Relaxed structures from a DFT study of Hf on Pt's site at the 1/2⟨110⟩ edge dislocation in Pt (Fm-3m)

They can include metastable forms and reference structures, such as a clean host or a free molecule. Learned potentials proposed many of the starting structures, and made any amorphous part.

The defect in the perfect supercell (HfPt287), relaxed in PBEsol with the first 48 atoms held:
288
Lattice="22.173 0 0 11.0865 20.3671 0 0 0 9.6012" pbc="T T T"
Pt 5.543 6.789 0
Pt 8.315 6.789 0
Pt 11.087 6.789 0
Pt 13.858 6.789 0
Pt 9.701 2.263 0.8
Pt 18.016 9.052 0.8
Pt 20.787 9.052 0.8
Pt 23.559 9.052 0.8
Pt 20.787 15.841 0.8
Pt 8.315 4.526 1.6
Pt 11.087 4.526 1.6
Pt 19.401 11.315 1.6
Pt 22.173 11.315 1.6
Pt 9.701 0 2.4
Pt 6.929 6.789 2.4
Pt 9.701 6.789 2.4
Pt 12.472 6.789 2.4
Pt 20.787 13.578 2.4
Pt 16.63 9.052 3.2
Pt 19.401 9.052 3.2
Pt 22.173 9.052 3.2
Pt 24.945 9.052 3.2
Pt 9.701 4.526 4.001
Pt 20.787 11.315 4.001
Pt 5.543 6.789 4.801
Pt 8.315 6.789 4.801
Pt 11.087 6.789 4.801
Pt 13.858 6.789 4.801
Pt 9.701 2.263 5.601
Pt 18.016 9.052 5.601
Pt 20.787 9.052 5.601
Pt 23.559 9.052 5.601
Pt 20.787 15.841 5.601
Pt 8.315 4.526 6.401
Pt 11.087 4.526 6.401
Pt 19.401 11.315 6.401
Pt 22.173 11.315 6.401
Pt 9.701 0 7.201
Pt 6.929 6.789 7.201
Pt 9.701 6.789 7.201
Pt 12.472 6.789 7.201
Pt 20.787 13.578 7.201
Pt 16.63 9.052 8.001
Pt 19.401 9.052 8.001
Pt 22.173 9.052 8.001
Pt 24.945 9.052 8.001
Pt 9.701 4.526 8.801
Pt 20.787 11.315 8.801
Pt 5.549 0.002 0.001
Pt 8.318 0.004 0.003
Pt 11.084 0.004 0.003
Pt 13.853 0.001 0.001
Pt 16.629 6.793 -0.001
Pt 8.316 13.582 0.002
Pt 11.087 13.582 0.002
Pt 16.63 13.578 0
Pt 19.401 13.577 0
Pt 22.173 13.577 0
Pt 24.945 13.578 -0.001
Pt 1.399 2.285 0.808
Pt 4.16 2.266 0.802
Pt 6.929 2.264 0.801
Pt 12.473 2.264 0.801
Pt 15.243 2.265 0.801
Pt 18.003 2.284 0.808
Pt 20.787 2.26 0.799
Pt 6.929 9.053 0.801
Pt 9.701 9.053 0.802
Pt 12.472 9.053 0.801
Pt 15.244 9.055 0.8
Pt 26.331 9.055 0.8
Pt 9.701 15.847 0.797
Pt 12.478 15.839 0.803
Pt 15.249 15.84 0.799
Pt 18.019 15.841 0.8
Pt 23.555 15.84 0.8
Pt 26.325 15.84 0.798
Pt 29.098 15.838 0.803
Pt 2.781 4.542 1.605
Pt 5.547 4.528 1.602
Pt 13.855 4.527 1.602
Pt 16.621 4.541 1.605
Pt 19.399 4.53 1.596
Pt 22.175 4.531 1.596
Pt 8.316 11.313 1.604
Pt 11.086 11.313 1.604
Pt 13.857 11.316 1.601
Pt 16.629 11.317 1.6
Pt 24.945 11.317 1.599
Pt 27.717 11.316 1.601
Pt 11.085 18.105 1.594
Pt 13.866 18.104 1.585
Pt 16.637 18.105 1.598
Pt 19.404 18.105 1.604
Pt 22.171 18.105 1.604
Pt 24.938 18.104 1.598
Pt 27.709 18.103 1.585
Pt 30.491 18.105 1.594
Pt 1.385 0 2.396
Pt 4.155 -0.001 2.397
Pt 6.928 0.001 2.402
Pt 12.474 0.001 2.402
Pt 15.247 -0.001 2.397
Pt 18.017 -0.001 2.396
Pt 20.788 0.002 2.408
Pt 4.159 6.792 2.401
Pt 15.242 6.792 2.401
Pt 18.015 6.793 2.401
Pt 20.787 6.791 2.396
Pt 23.559 6.794 2.4
Pt 9.701 13.558 2.419
Pt 12.47 13.577 2.403
Pt 15.241 13.58 2.4
Pt 18.014 13.579 2.4
Pt 23.56 13.579 2.4
Pt 26.333 13.58 2.4
Pt 29.104 13.576 2.403
Pt 2.773 2.266 3.202
Pt 5.543 2.263 3.201
Pt 8.315 2.263 3.201
Pt 11.087 2.263 3.201
Pt 13.86 2.262 3.201
Pt 16.629 2.266 3.201
Pt 19.4 2.266 3.197
Pt 22.175 2.267 3.196
Pt 8.314 9.048 3.201
Pt 11.088 9.048 3.201
Pt 5.542 9.051 3.2
Pt 13.859 9.051 3.199
Pt 11.088 15.844 3.198
Pt 13.86 15.841 3.202
Pt 16.629 15.842 3.2
Pt 19.401 15.841 3.201
Pt 22.173 15.841 3.201
Pt 24.946 15.841 3.201
Pt 27.715 15.841 3.202
Pt 30.486 15.844 3.198
Pt 4.16 4.527 4.004
Pt 6.93 4.526 4.002
Pt 12.472 4.525 4.001
Pt 15.242 4.527 4.004
Pt 18.015 4.529 3.999
Pt 20.787 4.541 3.989
Pt 23.559 4.53 3.999
Pt 6.929 11.311 4.003
Pt 9.701 11.3 4.013
Pt 12.473 11.312 4.003
Pt 15.246 11.314 3.997
Pt 18.016 11.316 4
Pt 23.558 11.316 3.999
Pt 26.328 11.314 3.997
Pt 12.501 18.104 4.001
Pt 15.249 18.104 4
Pt 18.013 18.104 4
Pt 20.787 18.104 4
Pt 23.561 18.104 4.001
Pt 26.326 18.104 4.001
Pt 29.073 18.104 4.001
Pt 31.874 18.104 4.001
Pt 2.773 -0.001 4.8
Pt 5.543 -0.001 4.801
Pt 8.315 0 4.8
Pt 11.087 0 4.8
Pt 13.859 -0.001 4.801
Pt 16.628 -0.001 4.8
Pt 16.629 6.79 4.802
Pt 19.4 6.793 4.8
Pt 22.174 6.793 4.8
Pt 24.946 6.79 4.801
Pt 8.313 13.574 4.805
Pt 11.088 13.575 4.805
Pt 13.859 13.575 4.801
Pt 16.628 13.579 4.8
Pt 19.401 13.578 4.8
Pt 22.173 13.578 4.8
Pt 24.946 13.578 4.8
Pt 27.715 13.575 4.8
Pt 11.088 20.365 4.805
Pt 30.486 20.364 4.805
Pt 1.384 2.264 5.599
Pt 4.155 2.261 5.601
Pt 6.928 2.262 5.601
Pt 12.474 2.262 5.601
Pt 15.247 2.261 5.601
Pt 18.018 2.264 5.599
Pt 20.787 2.283 5.583
Pt 6.929 9.047 5.601
Pt 9.701 9.05 5.605
Pt 12.473 9.048 5.601
Pt 15.246 9.049 5.6
Pt 26.329 9.049 5.6
Pt 9.7 15.839 5.595
Pt 12.471 15.842 5.606
Pt 15.241 15.842 5.605
Pt 18.014 15.84 5.6
Pt 23.56 15.84 5.599
Pt 26.333 15.842 5.605
Pt 29.103 15.841 5.606
Pt 2.771 4.525 6.401
Pt 5.543 4.524 6.402
Pt 13.859 4.524 6.401
Pt 16.631 4.525 6.401
Pt 19.402 4.528 6.398
Pt 22.173 4.528 6.398
Pt 8.313 11.31 6.406
Pt 11.089 11.311 6.405
Pt 13.867 11.3 6.396
Pt 16.633 11.314 6.399
Pt 24.941 11.313 6.399
Pt 27.707 11.299 6.396
Pt 11.083 18.104 6.409
Pt 13.865 18.105 6.417
Pt 16.636 18.104 6.403
Pt 19.404 18.104 6.397
Pt 22.171 18.103 6.397
Pt 24.938 18.103 6.404
Pt 27.709 18.104 6.417
Pt 30.489 18.103 6.408
Pt 1.39 0.003 7.199
Pt 4.163 0.001 7.203
Pt 6.933 0.001 7.201
Pt 12.469 0 7.202
Pt 15.239 0.001 7.203
Pt 18.01 0.002 7.199
Pt 4.157 6.787 7.201
Pt 15.244 6.786 7.201
Pt 18.016 6.788 7.2
Pt 20.787 6.789 7.199
Pt 23.559 6.788 7.2
Pt 9.701 13.581 7.203
Pt 12.485 13.557 7.194
Pt 15.245 13.576 7.2
Pt 18.015 13.577 7.2
Pt 23.559 13.577 7.2
Pt 26.328 13.575 7.199
Pt 29.089 13.556 7.194
Pt 31.873 20.361 7.205
Pt 2.771 2.265 8.003
Pt 5.543 2.263 8.002
Pt 8.315 2.264 8.001
Pt 11.087 2.264 8.001
Pt 13.858 2.263 8.001
Pt 16.63 2.264 8.003
Pt 19.401 2.26 8
Pt 22.172 2.26 8
Pt 5.543 9.048 8.002
Pt 13.859 9.048 8.002
Pt 8.315 9.052 8.004
Pt 11.087 9.052 8.004
Pt 11.083 15.847 8.003
Pt 13.857 15.84 8.006
Pt 16.635 15.84 8.001
Pt 19.404 15.838 7.999
Pt 22.171 15.837 7.999
Pt 24.939 15.839 8.001
Pt 27.717 15.839 8.006
Pt 30.491 15.846 8.004
Pt 4.157 4.527 8.803
Pt 6.929 4.526 8.801
Pt 12.473 4.526 8.801
Pt 15.244 4.527 8.803
Pt 18.014 4.528 8.801
Pt 20.787 4.522 8.799
Pt 23.56 4.529 8.8
Pt 6.928 11.312 8.803
Pt 9.701 11.319 8.804
Pt 12.474 11.313 8.802
Pt 15.244 11.314 8.8
Pt 18.015 11.315 8.801
Pt 23.559 11.315 8.801
Pt 26.331 11.314 8.8
Pt 12.465 18.105 8.803
Pt 15.275 18.105 8.802
Pt 18.038 18.105 8.8
Pt 20.787 18.104 8.801
Pt 23.536 18.103 8.802
Pt 26.3 18.104 8.801
Pt 29.109 18.103 8.801
Hf 31.874 18.104 8.802
Pt 2.771 0.002 9.597
Pt 16.631 0.001 9.597
Pt 19.401 6.789 9.598
Pt 22.173 6.79 9.598
Pt 24.945 6.793 9.6
Pt 13.858 13.577 9.6
Pt 27.717 13.576 9.6
Pt 11.083 20.362 9.6
Pt 30.492 20.362 9.6
